Calculated properties

Compound	Space group	Case	Method	Remark	Result	experimental value
YAG (Y3Al5O12)	Ia-3d	interstitial W	G0W0@r²SCAN + r²SCAN relaxation energies	a lower state may be missing; spin-orbit coupling matters here, and is left out; less sure for a partly filled d or f shell; an unsure finite-size correction; the host's gap may be too narrow; not converged with the cell's size; not checked against measurements	transition level (+6/+5) above E_v 1.70 eV	-
indium gallium zinc oxide	#160	point defect Ag(In)	r²SCAN with HSE06 band edges	less sure for a partly filled d or f shell; the host's gap may be too narrow	double donor level (+2/+1) above E_v 0.58 eV; double donor level (+2/+1) below E_c 2.44 eV; donor level (+1/0) above E_v 1.07 eV; donor level (+1/0) below E_c 1.95 eV; acceptor level (0/-1) above E_v 2.11 eV; acceptor level (0/-1) below E_c 0.92 eV	-
substitutional Si on the S site in freestanding 2H-MoS2 monolayer	-	-	rev-vdW-DF2	such values missed their lab check	double donor level (+2/+1) above E_v -0.57 eV; double donor level (+2/+1) below E_c 2.29 eV; vacuum-aligned ε(+2/+1) -6.73 eV; donor level (+1/0) above E_v -0.37 eV; donor level (+1/0) below E_c 2.10 eV; vacuum-aligned ε(+1/0) -6.53 eV	-
bixbyite indium oxide	#206	point defect As(O)	DD-RSH-CAM	an unsure finite-size correction; the host's gap may be too wide; this method missed its lab check	transition level (+5/+3) above E_v 2.47 eV; transition level (+5/+3) below E_c 1.20 eV	-
monoclinic hafnium oxide	-	F(O)-H(i) associate, O site with Hf coordination number 4 and average bond distance 2.20 Å, supercell moment 1 μB for charge -1, 0 μB for charge -2, metastable atomic arrangement for charge -1	hybrid DFT (HSE06)	it has rearranged away from the named sites; one charge is never the lowest (negative U)	double acceptor level (-1/-2) above E_v 5.25 eV; double acceptor level (-1/-2) below E_c 0.47 eV	-
magnesium oxide	-	B(Mg)-F(O) associate, lowest-energy structure taken separately for each charge	hybrid DFT (HSE06)	not checked against measurements	donor level (+1/0) above E_v 5.55 eV; pressure coefficient of ε(+1/0) − E_V 46 meV/GPa; ∂(E_CBM − ε(+1/0))/∂P 19 meV/GPa	-
β-silicon nitride	-	point defect As(Si), μ_tot(q = 0) = 1 μB, μ_tot(q = -1) = 0 μB, q = -1 in a metastable atomic configuration	DD-r²SCAN	one charge is never the lowest (negative U)	acceptor level (0/-1) above E_v 4.09 eV; acceptor level (0/-1) below E_c 2.86 eV	-
indium phosphide	-	point defect Rh(In)	hybrid DFT (HSE06)	less sure for a partly filled d or f shell	donor level (+1/0) above E_v 0.56 eV; donor level (+1/0) below E_c 0.86 eV; acceptor level (0/-1) above E_v 0.90 eV; acceptor level (0/-1) below E_c 0.52 eV	InP (F-43m): defect level above the valence band 0.73 eV (for Rh, single acceptor, substitutional on cation site, hole trap, approximate, deep level transient spectroscopy)
Ru interstitial in a-La2O3	-	averaged over the lowest-energy site in each cell	DFT (r2SCAN)	not checked against measurements; a learned potential made the glass; charge or spin leaves the guest in some cells	acceptor level (0/-1) above E_v 3.13 eV	-
substitutional Ti on the W site in freestanding 2H-WS2 monolayer	-	-	r²SCAN+rVV10 with spin–orbit coupling	such values missed their lab check	acceptor level (0/-1) above E_v 0.50 eV; acceptor level (0/-1) below E_c 1.22 eV; vacuum-aligned ε(0/-1) -5.23 eV; double acceptor level (-1/-2) above E_v 1.58 eV; double acceptor level (-1/-2) below E_c 0.13 eV; vacuum-aligned ε(-1/-2) -4.14 eV	-
O on P's site in free-standing monolayer phosphorene	-	-	hybrid DFT (HSE06)	such values missed their lab check	acceptor level (0/-1) above E_v 1.09 eV; acceptor level (0/-1) below E_c 0.50 eV; vacuum-aligned ε(0/-1) -4.37 eV	-
Bi_Ga in free-standing monolayer GaSe	-	-	rev-vdW-DF2	such values missed their lab check	double donor level (+2/+1) above E_v -0.38 eV; double donor level (+2/+1) below E_c 2.24 eV; vacuum-aligned ε(+2/+1) -6.39 eV; donor level (+1/0) above E_v 0.20 eV; donor level (+1/0) below E_c 1.66 eV; vacuum-aligned ε(+1/0) -5.82 eV	-
wurtzite cadmium sulfide	-	point defect Cl(i)	hybrid DFT (HSE06)	a lower state may be missing; this method missed its lab check	transition level (+1/-1) above E_v 1.12 eV; transition level (+1/-1) below E_c 1.10 eV	-
rutile tin dioxide	#136	point defect Na(Sn)	hybrid DFT (HSE06)	a charge may not be stable; the host's gap may be too narrow	acceptor level (0/-1) above E_v 1.37 eV; acceptor level (0/-1) below E_c 1.49 eV; double acceptor level (-1/-2) above E_v 1.56 eV; double acceptor level (-1/-2) below E_c 1.30 eV; triple acceptor level (-2/-3) above E_v 1.70 eV; triple acceptor level (-2/-3) below E_c 1.16 eV	-
gallium nitride	-	point defect H(i), M_tot = 1 μ_B at q = 0, M_tot = 0 μ_B at q = -1	DD-r²SCAN	one charge is never the lowest (negative U)	acceptor level (0/-1) above E_v 2.25 eV; acceptor level (0/-1) below E_c 1.44 eV	-
4H-silicon carbide	#186	point defect Y(Si), substitutional site 2a, coordination number 4 with C ligands, mean bond length at the site 1.88 Å	hybrid DFT (HSE06)	the host's gap may be too narrow; not checked against measurements	donor level (+1/0) above E_v 0.17 eV; donor level (+1/0) below E_c 2.96 eV; acceptor level (0/-1) above E_v 0.79 eV; acceptor level (0/-1) below E_c 2.34 eV	-
rhombohedral aluminum fluoride	-	point defect C(F)	hybrid DFT (HSE06)	the host's gap may be too narrow	acceptor level (0/-1) above E_v 6.77 eV; acceptor level (0/-1) below E_c 3.76 eV; double acceptor level (-1/-2) above E_v 9.23 eV; double acceptor level (-1/-2) below E_c 1.31 eV; triple acceptor level (-2/-3) above E_v 10.11 eV; triple acceptor level (-2/-3) below E_c 0.43 eV	-
silicon	-	point defect K(Si)	hybrid DFT (HSE06)	-	donor level (+1/0) above E_v 0.46 eV; donor level (+1/0) below E_c 0.68 eV	Si (Fd-3m): defect level below the conduction band 0.26 eV (for K, donor)
Se-substitutional Te in freestanding ML 1T-SnSe2	-	-	hybrid DFT (HSE06)	the defect holds the carrier little better than the perfect sheet does; such values missed their lab check	transition level (+2/0) above E_v 0.11 eV; transition level (+2/0) below E_c 1.41 eV; vacuum-aligned ε(+2/0) -6.47 eV	-
zircon-type hafnium silicate	-	point defect P(O)	G0W0@r²SCAN + r²SCAN relaxation energies	the host's gap may be too narrow; not converged with the cell's size; not checked against measurements	donor level (+1/0) above E_v 3.85 eV; acceptor level (0/-1) above E_v 4.51 eV	-
ordered Ga0.125Al0.875N	#8	point defect H(N), ordered alloy, site 4b, coordination 3 Al + 1 Ga, mean host bond length 1.90 Å	hybrid DFT (HSE06)	a charge may not be stable; the host's gap may be too narrow	double acceptor level (-1/-2) above E_v 5.04 eV; double acceptor level (-1/-2) below E_c 0.19 eV	-
zinc telluride	-	point defect Fe(Zn)	hybrid DFT (HSE06)	spin-orbit coupling matters here, and is left out; less sure for a partly filled d or f shell; this method missed its lab check	acceptor level (0/-1) above E_v 1.78 eV; acceptor level (0/-1) below E_c 0.54 eV	-
interstitial O in amorphous In-Ga-Zn oxide (In:Ga:Zn = 10:1:1)	-	at a site where it rests at charge 0 as a peroxide ion, with O bonded to In at 2.12 Å, Ga at 2.15 Å, and O bonded to In at 2.17 Å, In at 2.18 Å	hybrid DFT (HSE06)	a learned potential made the glass; not checked against measurements, and a related check on crystals missed; one site in one model	transition level (0/-2) above E_v 1.39 eV	-
orthorhombic perovskite lead zirconate	#55	point defect Ca(Zr)	DD-RSH-CAM	-	transition level (0/-2) above E_v 1.04 eV; transition level (0/-2) below E_c 3.34 eV	-
Hf-substitutional Cr in freestanding ML 1T-HfS2	-	-	r²SCAN+rVV10 with spin–orbit coupling	depends on the cell's size; such values missed their lab check	double donor level (+2/+1) above E_v -0.52 eV; double donor level (+2/+1) below E_c 2.08 eV; vacuum-aligned ε(+2/+1) -7.16 eV	-
ordered Hf0.5Zr0.5O2	#7	V(O)-H(i) associate, atomically ordered alloy, global-minimum geometry for each charge state q	DFT (r2SCAN)	one charge would lose its carrier to a band; not checked against measurements	triple acceptor level (-2/-3) above E_v 4.63 eV; pressure coefficient of ε(-2/-3) − E_V 13 meV/GPa; ∂(E_CBM − ε(-2/-3))/∂P 0 meV/GPa	-
interstitial Sn in organosilicate glass (SiCOH) with CH2 making up a quarter of the inter-silicon bridges	-	averaged over the lowest-energy site in each cell	PBEsol on r²SCAN geometries	not checked against measurements; the glass is a bond-switching model	double donor level (+2/+1) above E_v 1.41 eV; donor level (+1/0) above E_v 1.84 eV	-
aluminum arsenide	-	point defect Cr(Al)	hybrid DFT (HSE06)	less sure for a partly filled d or f shell; this method missed its lab check	donor level (+1/0) above E_v 0.29 eV; donor level (+1/0) below E_c 1.80 eV; acceptor level (0/-1) above E_v 1.06 eV; acceptor level (0/-1) below E_c 1.03 eV	-
Si-on-N defect at an inner N position in a single layer of WSi2N4 in vacuum	-	-	r²SCAN+rVV10 with spin–orbit coupling	the same atoms are lower as another defect; such values missed their lab check	acceptor level (0/-1) above E_v 0.48 eV; acceptor level (0/-1) below E_c 1.75 eV; vacuum-aligned ε(0/-1) -4.73 eV	-
interstitial Se atom inside a free-standing 2H-WSe2 monolayer at +4% biaxial strain	-	-	r²SCAN+rVV10 with spin–orbit coupling	the same atoms are lower as another defect; its spin or shape changed in this method; such values missed their lab check	donor level (+1/0) above E_v 0.19 eV; donor level (+1/0) below E_c 0.77 eV; vacuum-aligned ε(+1/0) -5.07 eV	-
diamond (carbon)	-	point defect Cu(C), M_tot = 3 μ_B at q = 0, M_tot = 2 μ_B at q = -1	hybrid DFT (HSE06)	-	acceptor level (0/-1) above E_v 2.70 eV; acceptor level (0/-1) below E_c 2.59 eV	-
one Rh interstitial in organosilicate glass (SiCOH) with one CH3 per Si	-	averaged over the lowest-energy site in each cell	DFT (r2SCAN)	not checked against measurements; the glass is a bond-switching model	double donor level (+2/+1) above E_v 0.20 eV; donor level (+1/0) above E_v 2.25 eV; acceptor level (0/-1) above E_v 4.30 eV	-